Computed values

| Compound | Symmetry | Case | Method | Result |
|---|---|---|---|---|
| TiCoSi | P6̄2m | -4.5% biaxial strain in the (0001) plane, other dimensions held | PBEsol | mean nearest-neighbor separation 2.313 Å; minimum first-shell distance around Co 2.208 Å; largest Co–ligand distance in the first coordination shell 2.857 Å |
| CsPbCl₂Br | P4/mmm | +2.4% biaxial strain in the (100) plane, other dimensions held | PBE | mean nearest-neighbor separation 3.173 Å; minimum first-shell distance around Cs 4.104 Å; largest Cs–ligand distance in the first coordination shell 4.262 Å |
| Zr2Nb3C2N3 | I4mm | +3% biaxial strain in the (100) plane, other dimensions held | PBE | mean nearest-neighbor separation 2.257 Å; minimum first-shell distance around C 2.208 Å; largest C–ligand distance in the first coordination shell 2.418 Å |
| ZrN | P63/mmc | +2.25% biaxial strain in the (10-10) plane, other dimensions held | PBE | mean nearest-neighbor separation 2.311 Å; minimum first-shell distance around N 2.311 Å; largest N–ligand distance in the first coordination shell 2.346 Å |
| Ta₃Mo₃N₄ | P4mm | +1% uniaxial strain along [110], other dimensions held | PBE | mean nearest-neighbor separation 2.176 Å; minimum first-shell distance around N 2.134 Å; largest N–ligand distance in the first coordination shell 2.276 Å |
| YbReMnSb₂ | P3m1 | +1.5% uniaxial strain along [0001], other dimensions held | PBE | mean nearest-neighbor separation 2.746 Å; minimum first-shell distance around Sb 2.661 Å; largest Sb–ligand distance in the first coordination shell 2.750 Å |
| NbCoTe₂ | - | 2D sheet, -1% biaxial strain in its plane | PBEsol | mean nearest-neighbor separation 2.508 Å; thickness between the outermost atoms 4.702 Å; minimum first-shell distance around Co 2.448 Å; largest Co–ligand distance in the first coordination shell 2.818 Å |
| MnSiS3 | - | sheet | rev-vdW-DF2 | mean nearest-neighbor separation 2.321 Å; thickness between the outermost atoms 5.603 Å; cell length a 3.337 Å; mean Mn-site bond distance (CN = 3) 2.288 Å |
| LiAuS | P6₃/mmc | - | PBEsol | mean nearest-neighbor separation 2.593 Å; cell length a 4.162 Å; unit-cell parameter c 7.003 Å; mean S-site bond distance (CN = 3) 2.403 Å |
| Nb2AlC MAX phase | P63/mmc | +1.5% biaxial strain in the (0001) plane, other dimensions held | PBE | mean nearest-neighbor separation 2.375 Å; minimum first-shell distance around Nb 2.200 Å; largest Nb–ligand distance in the first coordination shell 2.200 Å |
| Hf3AuZn2 | P-3m1 | +3% uniaxial strain along [0001], other dimensions held | PBEsol | mean nearest-neighbor separation 2.863 Å; minimum first-shell distance around Au 2.877 Å; largest Au–ligand distance in the first coordination shell 2.948 Å |
| ordered PbTi₀.₅Hf₀.₅O₃ | Pmm2 | -3% biaxial strain in the (001) plane, other dimensions held | LDA | mean nearest-neighbor separation 2.008 Å; minimum first-shell distance around Ti 1.785 Å; largest Ti–ligand distance in the first coordination shell 1.957 Å |
| Nb₂ZrCN₂ | I4/mmm | on the lattice of Hf2ZrCN2 | PBEsol | mean nearest-neighbor separation 2.225 Å; mean Nb-site bond distance (CN = 6) 2.272 Å |
| Ba2ZrPbO6 | P4/mmm | +3% uniaxial strain along [001], other dimensions held | PBEsol | mean nearest-neighbor separation 2.289 Å; minimum first-shell distance around O 2.107 Å; largest O–ligand distance in the first coordination shell 2.231 Å |
| CrNbO4 | Cmmm | +2.25% uniaxial strain along [010], other dimensions held | PBE | mean nearest-neighbor separation 1.998 Å; minimum first-shell distance around Nb 1.989 Å; largest Nb–ligand distance in the first coordination shell 2.021 Å |
| CdSiAs2 | R3m | +2.4% biaxial strain in the (0001) plane, other dimensions held | PBEsol | mean nearest-neighbor separation 2.440 Å; minimum first-shell distance around As 2.308 Å; largest As–ligand distance in the first coordination shell 2.694 Å |
| AlGaO3 | C2/m | on the lattice of ScGaO3 | PBE | mean nearest-neighbor separation 1.955 Å; mean Al-site bond distance (CN = 6) 2.075 Å |
| ordered CuIn₀.₅Ga₀.₅O₂ | P3̄m1 | +1.5% uniaxial strain along [0001], other dimensions held | PBEsol | mean nearest-neighbor separation 1.918 Å; minimum first-shell distance around O 1.854 Å; largest O–ligand distance in the first coordination shell 2.057 Å |
| PdAl | Pm3̄m | on the lattice of NiAl | r²SCAN | mean nearest-neighbor separation 2.478 Å; mean Pd-site bond distance (CN = 8) 2.478 Å |
| NiV₂S₄ | C2/m | +2.25% shear strain between [100] and [010] | PBE | mean nearest-neighbor separation 2.320 Å; minimum first-shell distance around V 2.300 Å; largest V–ligand distance in the first coordination shell 2.861 Å |
| C54 TiSi2 | Fddd | +3% biaxial strain in the (010) plane, other dimensions held | PBE | mean nearest-neighbor separation 2.612 Å; minimum first-shell distance around Ti 2.629 Å; largest Ti–ligand distance in the first coordination shell 2.818 Å |
| Li₈CoO₆ | P6₃cm | +2% uniaxial strain along [0001], other dimensions held | PBE | mean nearest-neighbor separation 1.909 Å; minimum first-shell distance around O 1.749 Å; largest O–ligand distance in the first coordination shell 2.151 Å |
| ZnAg₃ | Cmmm | on the lattice of AuAg3 | PBE | mean nearest-neighbor separation 2.908 Å; mean Zn-site bond distance (CN = 12) 2.932 Å |
| PtSe₂ | - | 2D sheet, +1% biaxial strain in its plane | PBE | mean nearest-neighbor separation 2.536 Å; thickness between the outermost atoms 2.576 Å; minimum first-shell distance around Pt 2.536 Å; largest Pt–ligand distance in the first coordination shell 2.536 Å |